First-principles data

r2SCAN+rVV10 + spin-orbit coupling run on O on Se's site beside a vacancy of Se across the layer in free-standing monolayer 2H-WSe2 (remark: such values missed their lab check) finished: acceptor ionization energy (0/1−) = 1.29 eV, (0/1−) CTL below the CBM = 0.12 eV, ε(0/-1) − E_vac = -3.80 eV
DFT-HSE06 run on hexagonal La2O3 (space group P-3m1), substitutional gadolinium impurity at the lanthanum site (remark: r2SCAN misplaces the host's 4f levels; the host's gap may be too narrow; the carriers may be the host's own) finished: acceptor ionization energy (0/1−) = 4.97 eV, (0/1−) CTL below the CBM = 0.30 eV
DFT-HSE06 run on F_Se in free-standing monolayer 1T-SnSe2 (remark: depends on the cell's size; such values missed their lab check) finished: acceptor ionization energy (0/1−) = 1.76 eV, (0/1−) CTL below the CBM = -0.23 eV, ε(0/-1) − E_vac = -4.82 eV
DFT-r2SCAN run on wurtzite GaN (space group P63mc), interstitial Ti, net spin 0 μB at charge +4 and 1 μB at charge +3 (remark: this method missed its lab check) finished: (4+/3+) CTL above the VBM = 0.37 eV, (4+/3+) CTL below the CBM = 2.00 eV
DFT-r2SCAN run on β-Si3N4, gold interstitial, spin state with total moment 1 μB for defect charge -2 and 0 μB for defect charge -3 (remark: one charge is never the lowest (negative U); this method missed its lab check) finished: (2−/3−) CTL above the VBM = 4.46 eV, (2−/3−) CTL below the CBM = 0.53 eV
r2SCAN with HSE06 band edges + a hydrogenic model with r2SCAN's band mass run on 4H-SiC, substitutional boron impurity at the silicon site, 2b site, CN = 4 (C), d_avg = 1.89 Å (remark: the host's gap may be too narrow; this method missed its lab check) finished: acceptor ionization energy (0/1−) = 0.15 eV, (0/1−) CTL below the CBM = 2.99 eV; vs experiment: SiC (4H, P63mc): defect level above the valence band = 300 meV (for B, acceptor, shallowest site), defect level above the valence band = 280 meV (for B, acceptor, hexagonal site)
rev-vdW-DF2 run on substitutional V on the W site in freestanding monolayer 2H-WS2 (remark: depends on the cell's size; such values missed their lab check) finished: (1+/0) CTL above the VBM = -0.29 eV, donor ionization energy (1+/0) = 2.15 eV, ε(+1/0) − E_vac = -6.21 eV
dielectric-dependent range-separated hybrid r2SCAN run on free-standing 2H-MoSe2 monolayer with an O interstitial inside the layer (remark: the defect holds the carrier little better than the perfect sheet does; such values missed their lab check) finished: acceptor ionization energy (0/1−) = 2.33 eV, (0/1−) CTL below the CBM = 0.10 eV, ε(0/-1) − E_vac = -3.65 eV
r2SCAN+rVV10 with HSE06 band edges run on trigonal Te (space group P3121), substitutional boron impurity (remark: an unsure finite-size correction; spin-orbit coupling matters here, and is left out; a charge may not be stable; this method missed its lab check) finished: (1−/3−) CTL above the VBM = 0.41 eV, (1−/3−) CTL below the CBM = 0.20 eV
r2SCAN with HSE06 band edges run on C (space group Fd-3m), substitutional bromine impurity (remark: an unsure finite-size correction; the host's gap may be too narrow) finished: (3+/2+) CTL above the VBM = 0.38 eV, (3+/2+) CTL below the CBM = 4.92 eV, (2+/1+) CTL above the VBM = 1.60 eV, (2+/1+) CTL below the CBM = 3.70 eV
r2SCAN with HSE06 band edges run on C-type Y2O3, substitutional silicon impurity at the oxygen site (remark: an unsure finite-size correction; a charge may not be stable; the host's gap may be too narrow; the carriers probably lie mostly on the host's atoms) finished: (5+/4+) CTL above the VBM = 2.08 eV, (5+/4+) CTL below the CBM = 3.57 eV
DD-r2SCAN run on ZnGaInO4 (space group P2/m), gallium monovacancy, ordered cations, spin moment of 0 μB in the -1 charge state and 1 μB in the -2 charge state, with the -1 state in a metastable geometry (remark: one charge is never the lowest (negative U); the same atoms are lower as another defect; a lower electronic state was found) finished: (1−/2−) CTL above the VBM = 0.17 eV, (1−/2−) CTL below the CBM = 3.91 eV
DD-r2SCAN run on monoclinic Ga2O3, substitutional tellurium impurity at the oxygen site, O site, CN = 3 (Ga), d_avg = 1.91 Å, M = 1 μB (q = +3), 0 μB (q = +2) (remark: one charge is never the lowest (negative U)) finished: (3+/2+) CTL above the VBM = 2.12 eV, (3+/2+) CTL below the CBM = 3.43 eV
HISS run on diamond cubic Si (space group Fd-3m), substitutional rhodium impurity, spin state with total moment 1 μB for defect charge 0 and 0 μB for defect charge -1 (remark: this method missed its lab check) finished: acceptor ionization energy (0/1−) = 1.08 eV, (0/1−) CTL below the CBM = 0.35 eV; vs experiment: Si (Fd-3m): defect level below the conduction band = 0.32 eV (for Rh, acceptor, substitutional), defect level below the conduction band = 0.31 eV (for Rh, acceptor, substitutional)
dielectric-dependent range-separated hybrid r2SCAN run on F-adatom defect on free-standing monolayer SnS in the puckered phase (remark: one charge is never the lowest in HSE06 (negative U); such values missed their lab check) finished: (1+/0) CTL above the VBM = 1.48 eV, donor ionization energy (1+/0) = 1.60 eV, ε(+1/0) − E_vac = -4.19 eV, acceptor ionization energy (0/1−) = 1.16 eV, (0/1−) CTL below the CBM = 1.92 eV, ε(0/-1) − E_vac = -4.51 eV
r2SCAN with HSE06 band edges run on zinc-blende GeSi (space group F-43m), Pt on Si's site (remark: spin-orbit coupling matters here, and is left out; less sure for a partly filled d or f shell) finished: (1+/0) CTL above the VBM = 0.30 eV, donor ionization energy (1+/0) = 0.79 eV, acceptor ionization energy (0/1−) = 0.81 eV, (0/1−) CTL below the CBM = 0.28 eV
DFT-HSE06 run on zinc blende BP (space group F-43m), substitutional yttrium impurity at the boron site (remark: not converged with the cell's size; a charge may not be stable) finished: (2+/1+) CTL above the VBM = 0.27 eV, (2+/1+) CTL below the CBM = 1.69 eV
DFT-HSE06 run on S-substitutional Al in freestanding ML 2H-MoS2 (remark: such values missed their lab check) finished: (1+/0) CTL above the VBM = 0.39 eV, donor ionization energy (1+/0) = 1.84 eV, ε(+1/0) − E_vac = -5.99 eV, acceptor ionization energy (0/1−) = 1.56 eV, (0/1−) CTL below the CBM = 0.66 eV, ε(0/-1) − E_vac = -4.81 eV
DD-RSH-CAM run on Aurivillius-phase Ta2Bi2SrO9 (space group Cmc21), substitutional niobium impurity at the bismuth site (remark: less sure for a partly filled d or f shell) finished: (2+/1+) CTL above the VBM = 4.13 eV, (2+/1+) CTL below the CBM = 0.34 eV
DFT-r2SCAN run on wurtzite AlN (space group P63mc), substitutional oxygen impurity at the nitrogen site neighboring a substitutional hafnium impurity at the aluminum site, ground-state configuration in each charge state (remark: not checked against measurements) finished: acceptor ionization energy (0/1−) = 4.26 eV, pressure coefficient of the (0/-1) transition level relative to the valence band maximum = 5 meV/GPa, pressure coefficient of the energy separation from the (0/-1) level up to the CBM = 37 meV/GPa
DD-r2SCAN run on α-Al2O3 (space group R-3c), oxygen monovacancy, ground-state configuration in each charge state (remark: not checked against measurements) finished: (2+/1+) CTL above the VBM = 4.44 eV, pressure coefficient of the (+2/+1) transition level relative to the valence band maximum = -19 meV/GPa, pressure coefficient of the energy separation from the (+2/+1) level up to the CBM = 69 meV/GPa
HSE06 on r2SCAN geometries run on Ca interstitial in hydrogenated amorphous silicon nitride (a-SiN:H, 20 at.% H), averaged over the lowest-energy site in each cell (remark: not checked against measurements; the glass is a bond-switching model; the guest binds to a flaw of the glass in some cells; a charge between them is left out, as it didn't stay on the guest) finished: (2+/0) CTL above the VBM = 2.41 eV
HISS run on ordered Hf0.5Zr0.5O2 (space group Pc), substitutional yttrium impurity at the hafnium site, net magnetization 2 μB (q = +1), 1 μB (q = 0), metastable geometry for q = 0 (remark: the same atoms are lower as another defect; the host itself traps this carrier about as well; this method missed its lab check) finished: (1+/0) CTL above the VBM = 0.96 eV, donor ionization energy (1+/0) = 5.54 eV
r2SCAN+rVV10 run on adsorbed Ti atom on an isolated single layer of 2D antimony in the buckled honeycomb phase (remark: such values missed their lab check) finished: (1+/0) CTL above the VBM = 0.32 eV, donor ionization energy (1+/0) = 1.19 eV, ε(+1/0) − E_vac = -4.75 eV, acceptor ionization energy (0/1−) = 1.17 eV, (0/1−) CTL below the CBM = 0.33 eV, ε(0/-1) − E_vac = -3.90 eV